Calculated properties

InBAl2Sb2P2 (Pmm2, no. 25) was studied in LDA (remark: doubtful: it includes the strain energy of another functional's geometry), where its energy of mixing from InBAl2Sb4 and InBAl2P4 in the Pmm2 structure equals 102.7 meV/atom.
Within PBEsol, InBAl2Sb3P (Amm2, no. 38) is found to have an energy of mixing from InBAl2Sb4 and InBAl2P4 in the Pmm2 structure of 40.52 meV/atom.